First-principles data

formula & symmetry & functional & computed band gap with spin-orbit coupling [eV] \\
\hline
YbPu(BO3)2 & R-3, rhombohedral & r²SCAN & 0.00 \\
CsLiAuSb & R3m & HSE06 & 0.00 \\
CaYIr2Al & Imm2, orthorhombic & r²SCAN & 0.00 \\
BaAu9Sb2 & R-3m, rhombohedral & r²SCAN & 0.00 \\
Ca2Ir4ZnGa3 & P-4m2, tetragonal & r²SCAN & 0.00 \\
Ti5TaRh6 & Immm, orthorhombic & r²SCAN & 0.00 \\
HfFeAs & Pnma, orthorhombic & r²SCAN & 0.00 \\
Ag3Te2 & Ibam, orthorhombic & r²SCAN & 0.00 \\
TaNiPtZn & F-43m, cubic & r²SCAN & 0.00 \\
Tl2CrU2S6 & C2/m & r2SCAN+rVV10 & 0.00 \\
Ag2Au2Zn & C2/c, monoclinic & r²SCAN & 0.00 \\
Sr2Ir3In5 & Cmc21, orthorhombic & r²SCAN & 0.00 \\